Simulation summary

Calculations on the mean line of the regular Hf atoms 3 to 5.5 Å from the metal in the amorphous HfO2 in a stack of HfO2 (amorphous) contacted on both sides by TaN(001) with PBEsol on r2SCAN geometries (remark: one small model of the interface; the frozen core made Hf's shifts 21% too large in test molecules) yield a σ of the initial-state Hf 4f core-level shifts over atoms of 0.42 eV.